According to detailed balance with unit sticking on RPBE//rev-vdW-DF2, CH3C(O)CHCCH2 adsorbed on Si-terminated IrSi(011) (axes b < a < c) (remark: the same calculation in rev-vdW-DF2 missed its lab check on binding energies) has a log10 of the desorption rate constant in s⁻¹ at 200 °C of 4.4, a log10 of the desorption rate constant in s⁻¹ at 300 °C of 7.2 and a log10 of the desorption rate constant in s⁻¹ at 400 °C of 9.1. According to DFT-PBEsol, the step along [001] on the (110) surface of W (Im-3m) (unreconstructed, one layer high, from the vicinal (750) surface with terraces 13.4 Å wide) (remark: such dipoles came out smaller than the few measured ones) has a step dipole per period along the edge (positive values lower the work function) of 0.281 D. According to r2SCAN with HSE06 band edges, Sn_In in bixbyite indium oxide (Ia-3, #206) (Wyckoff 8a site with 6 O neighbours, mean distance 2.18 Å, under the most favourable growth conditions, Δμ_Sn = 0 eV and Δμ_In = -0.42 eV relative to the elemental phases) (remark: not checked against measurements) has a defect formation energy of the +1 charge state for EF at the valence band edge of -3.10 eV and a ΔHf (EF = E_VBM + Eg/2) of -1.79 eV. At the DFT-r2SCAN level, an N dangling bond (backed by two Ga and one Al) near the interface of Si3N4 on the polar faces of Al0.25Ga0.75N (0.8 Å into the Al0.25Ga0.75N from interface 2, the N face, (000-1), of Al0.25Ga0.75N against Si3N4, total charge +1, reaction: N-H + H on an anion → bare N + H2) (remark: one path at one site in one model; an end point may not be fully relaxed; more than one step, with one saddle converged; a lower spin state wasn't relaxed; not checked against measurements) shows a relative TS energy (reference: neutral dangling bond alone + H₂ gas + hole at Ev of Al₀.₂₅Ga₀.₇₅N) of 0.00 eV. According to B2GP-PLYP-D3(BJ)//ωB97X-D3(BJ), the gas-phase dissociative electron attachment e⁻ + Zr(OEt)4 → Zr(OEt)3 + OEt⁻ (remark: not checked against measurements) has an Eth (thermochemical, 0 K) of 3.32 eV. At the HISS level, a vacancy of Si in 3C-SiC (F-43m) (net spin 2 μB at charge 0 and 3 μB at charge -1, in a metastable form at charge 0) (remark: may be a broken-symmetry spin state; this method missed its lab check) shows an E(0/-1) - E_VBM of 1.82 eV and an E_CBM - E(0/-1) of 0.94 eV. At the r2SCAN+rVV10//rev-vdW-DF2 level, SiF₂ adsorbed on the Si-terminated NbSi₂(10-12) surface (remark: the same calculation in rev-vdW-DF2 missed its lab check) shows an energy of adsorption (negative = exothermic) of -2.14 eV and a ΔEf (vs. HF(g), SiH₄(g), H₂(g)) of -3.00 eV. At the LAK on r2SCAN geometries level, a Zn atom (bonded to 4 O; 3.88 Å from the defect) at interstitial H (charge +1; as a hydroxyl; nearest metals Zn at 2.4 Å, Zn at 2.5 Å, Zn at 2.7 Å, Ga at 2.9 Å and In at 2.9 Å) in amorphous In-Ga-Zn oxide (In:Ga:Zn = 1:3:6) (remark: such values missed their lab check; a learned potential made the glass) shows a C_Q(⁶⁷Zn) of 17.5 MHz. At the RPBE//rev-vdW-DF2 level, the reaction Rh(acac)(CO)2* → Rh(CO)2* + acac* on Rh(111) precovered with 5.1 H per nm² (1.57 nm² cell, acac: acetylacetonate) (remark: DFT didn't follow the whole path) shows an Ea from the adsorbed reactant of 1.10 eV, an energy of the activated complex relative to the reactant in the gas phase of 0.43 eV and a ΔEa,app (covered − clean), with gas-phase reference states of 0.20 eV. According to r2SCAN+rVV10, the reaction O-H* + Ru(EtCp)2 → O-Ru(EtCp)* + EtCpH (Ru(EtCp)2 = bis(ethylcyclopentadienyl)ruthenium) at a full inhibitor layer of acetylacetone (enol) (bound by Hacac + OH* → C5H7O2* + H2O; 3.6 per nm²), less one molecule per cell, on amorphous Al2O3 with 7.2 OH per nm² (1.11 nm² cell) (remark: not checked against measurements; one patch of a glass that a learned potential made; the separated products may be too high; the slab has a lower form) has a reaction energy including product desorption, relative to the separated reactants of 2.77 eV. According to r2SCAN + Boltzmann transport with electron-phonon scattering, CsCl-type LuPd (remark: this method missed its lab check on Hall coefficients for a constant mean free path) has a weak-field ordinary Hall coefficient at 295 K of -0.662 ×10⁻¹⁰ m³/C and a Hall mobility limited by electron-phonon scattering at T = 295 K of 8.5 cm2/V·s. According to LAK on r2SCAN geometries, an O atom (bonded to 1 In, 1 Ga and 1 Zn at 1.80 to 2.17 Å) (the higher in coupling of 2 such) in low-density a-InGaZnO₄ (ρ = 5.24 g/cm³) (quenched structure 6, no defects) (remark: such values missed their lab check; a learned potential made the glass) has a ¹⁷O QCC (C_Q) of 5.02 MHz. At the r2SCAN-D4//ωB97X-D3(BJ) level, O atom loss from gaseous CuO₂ to form CuO (remark: not checked against measurements; the double hybrid and the other functionals disagree; a ground state's spin is unsure) shows a bond dissociation energy at 0 K of 3.34 eV. According to scalar-relativistic LDA, a two-atom system of uncharged P and Pd in free space (for the lowest-energy unrestricted determinant found) (remark: unlike r2SCAN's) has a net number of unpaired electrons at 2 Å of 1. According to DD-PBE0 on HSE06 geometries, Vac_Si in zinc-blende Si₀.₅Ge₀.₅ (an ordered alloy, charge -2, spin 1, about C3v symmetry, nucleus: Ge with 4 Si at 2.40 to 2.42 Å, 4.12 Å from the atom with the most spin, mean of 6 alike) (remark: the ground state is unsure) has a net unpaired spin inside the atomic Voronoi polyhedron of 0.030 electrons. According to r2SCAN-D4/SMD//B3LYP-D4, aqueous Mo-O scission with H₃PO₄ as the etching species (MoO₂(OH)-OMoO₂OH cluster for MoO₃) (3 extra explicit H2O, [etchant] = 1 M, incoming ligand coordinates to the metal first) (remark: this method missed its lab check; includes the metal's uptake of water; the metal may hold too few waters; forms with a further bridge, which can be much lower, were left out) has a G_rel of the reactant complex (RC) at 25 °C, with the infinitely separated reactants set to zero of -17.7 kJ/mol, a Gibbs energy of activation Δ‡G for TS1 measured from the isolated reactants (formation of the Mo-O bond, 25 °C) of -1.6 kJ/mol, a G(intermediate) − G(separated reactants) at 25 °C (bond intact, new non-aqua ligand on the metal) of -3.6 kJ/mol, a G_rel(TS2) at 25 °C (Mo–O bond rupture, isolated reactants = 0) of 8.5 kJ/mol and a ΔG(separated reactants → product complex) at 25 °C of -1.9 kJ/mol. At the harmonic transition-state theory on r2SCAN+rVV10//rev-vdW-DF2 level, the CuAl₂(001) surface reaction AlH(CH₃)₂* → Al(CH₃)₂* + H* (θ phase, Al-terminated slab, 21.9 at./nm² of preadsorbed Cu) (1.46 nm² surface supercell) (remark: the same calculation in rev-vdW-DF2 missed its lab check on clean surfaces' barriers; the layer has a lower arrangement that the search missed; the barrier may be too high, as the path starts above the reactants' lowest state; the surface itself rearranges; counts from the reactant's rearranged layer; the layer is metastable) shows a log10 γ at 300 °C, γ = reaction probability per gas-surface collision of 0.0. According to transition-state theory on rev-vdW-DF2//r2SCAN+rVV10, HfCl4 adsorbed on clean (111) facet of Pt (surface cell area 1.07 nm², p = 10 Pa) (remark: this method missed its lab check on desorption; its electronic state is in doubt) has a log10 θ_mol,eq (fractional, non-reactive) at 250 °C of -0.2. According to DFT-HSE06, Mg_Ga in α-gallium nitride (lowest-energy structure taken separately for each charge) (remark: not checked against measurements) has a lowest principal elastic dipole moment at charge -1 and EF = Ev (positive sign: defect expands the lattice) of 3.4 eV, an intermediate principal double-force moment of the defect (elastic dipole, positive = expansive), charge -1, Fermi level at the top of the valence band of 3.4 eV and a highest elastic dipole principal value for the defect with charge -1, Fermi level at the top of the valence band (expansion positive) of 4.5 eV. According to PBE0-D3(BJ), the gas-phase reaction SnH3(OiPr) → SnH4 + Me2CO has a size of the imaginary frequency along the reaction coordinate at the transition state of 793 cm⁻¹, a C···H separation in the TS structure for the bond undergoing scission of 1.435 Å, a Sn···O separation in the TS structure for the bond undergoing scission of 2.315 Å and a d(Sn-H) of the forming bond in the transition state of 1.888 Å. At the r2SCAN-D4//ωB97X-D3(BJ) level, the gas-phase reaction CH3CH2SH + Si(OCH3)(OSiH3)3 → CH3OH + Si(OSiH3)3(SCH2CH3) (second reactant: a molecular model of a methoxy group; surface modeled: silica) (remark: not checked against measurements) shows a singlet TS enthalpy relative to isolated reactants (T = 298 K) of 106.7 kJ/mol. According to r2SCAN+rVV10, monoclinic (P21/c) HfO2 with Al on 12.5% of the cation sites and compensating vacancies on 3.12% of the O sites (clamped to the polar phase's (001) plane at -2% biaxial strain, in its own lowest orientation, one quasi-random Hf28Al4O62 cell) (remark: not checked against measurements) has a mean static relative permittivity at constant strain of 16.9, a static relative permittivity perpendicular to the film plane, strain held fixed, long axis along the normal and twofold axis lying in the plane of 14.4, a mean optical dielectric constant of 4.46, a minimum principal static dielectric constant (clamped, constant strain) of 14.1, a second-largest principal static permittivity at constant strain of 17.1 and a highest principal static relative permittivity at constant strain of 19.4. At the harmonic transition-state theory on r2SCAN+rVV10//rev-vdW-DF2 level, the reaction HCOOH* → COOH* + H* on Mo(110) precovered with 10.7 O per nm² (1.12 nm² cell) (remark: the same calculation in rev-vdW-DF2 missed its lab check on clean surfaces' barriers; the layer rearranges into a lower form than its reference; the layer has a lower arrangement that the search missed; the barrier may be far too high, as the path may not begin at the reactant's lowest pose; counts from the reactant's rearranged layer; the top may be too high, as its layer is in a higher form than the reactant's) shows a log10 k_fwd (s⁻¹) at 200 °C of 5.8, a log10 k_fwd (s⁻¹) at 300 °C of 7.0, a log10 k_fwd (s⁻¹) at 400 °C of 7.9 and a log₁₀(k_−1/s⁻¹), reverse step, per site with θ = 1 for each reacting adsorbate, T = 300 °C of -0.5. According to LAK on r2SCAN geometries, an O atom (bonded to 3 Ga; 3.50 Å from the defect) at an O vacancy holding two H (charge +2; as one H on metal and a hydroxyl; the missing O was bonded to 1 In and 3 Ga; nearest metals Ga at 1.9 Å, Ga at 2.2 Å, Ga at 2.3 Å, In at 2.5 Å and Ga at 3.6 Å) in In-Ga-O in the amorphous phase (In:Ga at. ratio 1:5) (remark: such values missed their lab check; a learned potential made the glass) has a ¹⁷O QCC (C_Q) of 3.83 MHz. According to optB88-vdW//rev-vdW-DF2, the elementary step Ru(CH₂C(CH)CH₂)(ads) → Ru(ads) + CH₂C(CH)CH₂(ads) on the Ru(10-11) surface (remark: the same calculation in rev-vdW-DF2 missed its lab check; the saddle is mainly another motion than the bond's breaking) has an Ea from the adsorbed reactant of 0.85 eV. At the DFT (LDA) level, Y-doped wurtzite Ga₀.₇₅Sc₀.₂₅N with Y on 4.17% of cation sites (stress-free, Ga₃₄Sc₁₂Y₂N₄₈ SQS supercell, one configuration) (remark: the same calculation in r2SCAN+rVV10 missed its lab check) shows an ordinary component of the high-frequency dielectric tensor, E ⊥ c of 6.16 and an out-of-plane optical dielectric constant (parallel to c) of 6.30. At the PBE0-D3(BJ)//ωB97X-D3(BJ) level, the appearance of H⁺ from gaseous HSCH₂CH₂SH under electron impact (co-products: HSCHCH₂SH + 2 e⁻) (parent molecule: 1,2-ethanedithiol) (remark: not checked against measurements) shows an Eth (thermochemical, 0 K) of 17.39 eV. According to ωB97M-V//ωB97X-D3(BJ), the gas-phase dissociative electron attachment e⁻ + P(tBu)Cl2 → PCl2 + tBu⁻ (remark: not checked against measurements) has an Eth (thermochemical, 0 K) of 2.93 eV. At the RPBE//rev-vdW-DF2 level, tungsten tetraboride (P6₃/mmc, #194) (remark: not checked against measurements) shows a formation energy of -0.23 eV per atom. According to LC-ωPBE-D3(BJ)/SMD//B3LYP-D4, aqueous-phase scission of the gallium–arsenic bond in Ga(OH)₂(H₂O)-AsH₂ (a molecular model for GaAs) by the OH⁻ ion (4 additional explicit water molecules, 1 M etchant, hydrolysis) (remark: this method missed its lab check; no saddle was found, so a constrained structure stands in for it; includes the metal's uptake of water; the metal may hold too few waters) has a Gibbs free energy of the first transition state (Ga-O bond formation and Ga-As bond cleavage) relative to the separated reactants at 25 °C of 33.8 kJ/mol. According to r2SCAN+rVV10//rev-vdW-DF2, the reaction Cu(dmap)2(g) → Cu(s) + 2 CH3N(CH3)CH2C(CH3)O(g) + H2(g) (dmap: 1-dimethylamino-2-propoxide) (remark: this method missed its lab check, putting depositions too far uphill) has an electronic energy of reaction of 0.69 eV, a Gibbs free energy of reaction at 200 °C and 1 bar partial pressure of each gas of -1.40 eV, a Gibbs free energy of reaction at 300 °C and 1 bar partial pressure of each gas of -1.77 eV and a Gibbs free energy of reaction at 400 °C and 1 bar partial pressure of each gas of -2.14 eV. At the optB88-vdW on rev-vdW-DF2 geometries level, an ordered monolayer of the thiol C2H6S (R-SH → RS* + ½ H2, R = ethyl) on bare Ni(111) (4.81 molecules per nm², 1 per cell) (remark: not checked against measurements) shows a reaction energy per molecule relative to the uncoated surface and gas-phase molecules (negative = favorable) of -1.74 eV.